Simulation summary

r2SCAN gives V2LaSi2C in P4/mmm, No. 123 a ΔEf of -0.7 eV atom⁻¹.